Calculated properties

O-site N with added H close to the a-Al$_2$O$_3$/a-InGaZnO$_4$ interface, distance from interface 2 into the amorphous InGaZnO$_4$: 6.6 Å by hybrid DFT (HSE06) (remark: one site in one model; includes a wider rearrangement of the stack; its depth differs with its charge; not checked against measurements) → H binding energy at fixed charge state q = +1 (free-atom reference, positive = bound) 3.97 eV